compound	space group	case	theory	result
KBiZr2O6	Pmm2	at 7.5 GPa	DFT-PBEsol	computed smallest direct gap 3.737 eV
cubic perovskite ScLaO<sub>3</sub>	Pm-3m, #221	on the lattice of ScInO3	revPBE	shear modulus (Hill average) 88.58 GPa; Young's modulus (Hill average) 221.8 GPa; elastic constant C11 307.5 GPa; elastic constant C12 69.68 GPa; elastic constant C44 72.62 GPa
C1 O4 Si1	F-43m, #216	-	DFT-PBE	bulk modulus 174 GPa
S2 W1	-	2D form	DFT-HSE06	ionization potential 6.05 eV